Calculated properties

According to a learned potential, MnNi2Be2 [P4/mmm] (pair: Mn Ni) has a cost of the cheapest exchange of two atoms by a learned potential, in cells that it relaxed and DFT didn't of -0.52 eV and a height of the lowest other order in the smallest cells, or in any if it lies clearly below the crystal, by a learned potential, in cells that it relaxed and DFT didn't of -47 meV per atom.